Within r²SCAN+rVV10, fluorine incorporated on the oxygen sublattice (F_O) (site 6 of 6) in B₅H₃O₁₁Sr₂ (space group C2) (1 in 22) is found to have a net spin magnetization integrated over the cell of 1 μ_B. La8Zn (space group I4/mmm) was studied in MACE-MPA-0 (machine-learned potential), where its volume per atom equals 33.8 Å3/atom. The (001) surface plane of Al₈Ir₂W (space group Immm) (16.5 Å film) was studied in PBEsol, where its γ_surf equals 1.99 J/m^2. Neutral antisite sulfur on the carbon sublattice (S_C) in CN₃S₃Sc₈ (space group R3̄m) (60-atom cell) was studied in AM05, where its near-Fermi-level density of states (DOS, window half-width ≈ 0.4 eV) equals 0.360 states/eV per atom.